Formula & Symmetry & System & Method & Remark & Result \\
\hline
2H-WSe$_{2}$ & - & complex formed by a Ta substitutional on W and a Cl substitutional on Se, 2H polytype, at the measured lattice, charge 0, atom: Se with 2 W at 2.53 Å and 1 Ta at 2.56 Å, 2.6 Å from the defect & r²SCAN ΔSCF & such values missed their lab check, which had only other elements & Se 3d core-level binding energy shift from the defect-free crystal -0.22 eV; initial-state Se 3d binding-energy shift with respect to the pristine crystal -0.25 eV; final-state contribution to the Se 3d core-level shift relative to the perfect crystal 0.03 eV \\
zinc blende ZnSe & F$\bar{4}$3m & zinc divacancy, charge -2, atom: Se with 3 Zn at 2.38 to 2.41 Å, 2.3 Å from the defect & r²SCAN ΔSCF & such values missed their lab check, which had only other elements & Se 3d core-level binding energy shift from the defect-free crystal -1.42 eV; initial-state Se 3d binding-energy shift with respect to the pristine crystal -1.44 eV; final-state contribution to the Se 3d core-level shift relative to the perfect crystal 0.02 eV \\
zinc blende InP & - & complex formed by an In vacancy and a Se substitutional on P, charge -2, atom: Se with 3 In at 2.65 Å, part of the defect & PBEsol ΔSCF on r²SCAN geometries & such values missed their lab check, which had only other elements; one k-point can split like atoms by about 0.3 eV & Se 3d core-level shift with respect to Se_P in the +1 charge state -1.09 eV \\